Ba2RhIrGa6 [C2/m] / r²SCAN / reflectance (λ = 450 nm) 54 % / reflectance (λ = 550 nm) 54 % / reflectance (λ = 633 nm) 53 % / reflectance (λ = 650 nm) 52 %
Ca4Mg4O(PO4)4F3 [C2, no. 5] / r²SCAN / TC 0.44 K / magnetic transition temperature (MFA) 0.88 K / paramagnetic Curie temperature θp 0.88 K / spin-wave bandwidth 0.91 meV / spin wave stiffness D 2.1 meV Å² / Aex 0.00 pJ/m
Hf4GaSi [P4/mcc, no. 124] / r²SCAN / imaginary part of the interband dielectric function at 3 eV 14 / imaginary part of the interband dielectric function at 5 eV 7.6
C6H6CaCl2N2O [Pc, no. 7] / r2SCAN+rVV10 shifted to the HSE06 gap / index of refraction at 24° to the a-axis for a wavelength of 589 nm 1.54 / nb(589 nm) 1.79 / refractive index n for 589 nm light polarised at 16° to the c axis 1.81
Cu3Zn(OH)6Cl2 [R-3m] / r²SCAN / bulk/shear modulus ratio 2.94 / vl 5.34 km/s / transverse sound velocity 2.58 km/s / Debye-averaged speed of sound 2.90 km/s / Debye temperature 394 K / κL,min 1.2 W/(m K)
LiPF [P-3m1, no. 164] / r2SCAN+rVV10 / calculated band gap 2.17 eV
Ca3MgAl [Cmcm, no. 63] / r²SCAN / L* (CIELAB colour) 80 / a* value 6 / yellowness (b*) 9 / chroma (C*ab) 11
BaGeS3 [P2_1/c, no. 14] / r2SCAN+rVV10 / bulk modulus B 31 GPa
BiMnGeO5 [C2/c] / r2SCAN+U / Bi 6s orbital occupancy per atom 1.8 / occupied Bi 6s band centre relative to the VBM -8.27 eV / Bi 6p orbital occupancy per atom 1.2 / occupied Bi 6p band centre relative to the VBM -3.89 eV / Mn 3d orbital occupancy per atom 4.9 / occupied Mn 3d band centre relative to the VBM -3.16 eV
12H-Na2Ba6Mn2Ru2O17 / HSE / calculated band gap 2.87 eV
NiAuGe2 [P-3m1, no. 164] / r²SCAN / mean Bader effective charge QB of Ni -0.18 e / mean Bader effective charge QB of Au -0.48 e / mean Bader effective charge QB of Ge 0.33 e
Y8Ag2Zn [C2/m, no. 12] / r²SCAN / elastic stiffness constant C44 33.5 GPa / elastic stiffness constant C55 14.9 GPa / elastic stiffness constant C66 30.2 GPa / elastic stiffness constant C15 0.2 GPa / elastic stiffness constant C25 -1.3 GPa / elastic stiffness constant C35 -0.9 GPa
Ca2Sc2Bi2As [I4/mmm] / r2SCAN+rVV10 / arsenic electric field gradient (Vzz) 7.78 ×10²¹ V/m² / ηQ(As) 0.00 / As quadrupolar coupling magnitude 58.5 MHz / max. NQR freq. (As) 29.3 MHz
Ca2Y2Pd3 [R-3m] / r²SCAN / nearest-neighbour bond length d(Y–Pd) 2.91 angstrom / nearest-neighbour bond length d(Ca–Pd) 3.10 angstrom
K2SrCdSb2 [Pmc2_1, no. 26] / r2SCAN with spin–orbit coupling / spin splitting ΔEVB 9 meV / VB spin-splitting coefficient α 0.44 eV Å / conduction-band spin splitting 1 meV / conduction-band spin-splitting coefficient α 0.18 eV Å
Fe3Al2B2 [Cmmm, no. 65] / r²SCAN / mean atomic volume 10.0 Å^3/atom
BaCe2O4 [Pnma, no. 62] / r2SCAN+U / bulk modulus B 97 GPa
TbHICl [R3m, no. 160] / r2SCAN+rVV10 / mean atomic volume 23.1 Å^3/atom
Pu3O5N [C2/c, no. 15] / r²SCAN / local magnetic moment on N -0.41 Bohr magnetons
Sc6Mg2C [Fm-3m] / r²SCAN / local magnetic moment on Sc 0.04 Bohr magnetons
Sc2VNi9 [P4/mmm, no. 123] / r²SCAN / bare conduction-electron plasma energy Ep 2.66 eV / position of the lowest plasmon resonance 11.05 eV / solar absorptance of an opaque sample 37 % / daylight transmittance of a 10 nm film 10 % / width of the hyperbolic region 0.00 eV / absorptive part ε2 of the interband dielectric function averaged from 800 to 2500 nm 41
BaPd4SnP2 [P4/mmm] / r²SCAN / D(EF) with spin-orbit interaction 0.58 per eV per atom
C2H9N4O4P [Cc, no. 9] / r2SCAN+rVV10 / E_f -0.80 eV per atom
VCr5Ge2 [P-4m2, no. 115] / r²SCAN / mean atomic volume 12.0 Å^3/atom